Computed values

r2SCAN on HSE06 geometries run on zincite (zinc oxide), complex formed by a Cu substitutional on Zn and the Zn vacancy, charge +1, spin 2, about C1 symmetry, nucleus: Zn with 4 O at 1.94 to 2.01 Å, 4.55 Å from the atom with the most spin (remark: the ground state is unsure; sensitive to the k-mesh; the isotropic part lacks core polarization) finished: isotropic part of the zinc-67 hyperfine coupling = -5.43 MHz, b(⁶⁷Zn) (hyperfine convention A∥ = a + 2b) = -0.62 MHz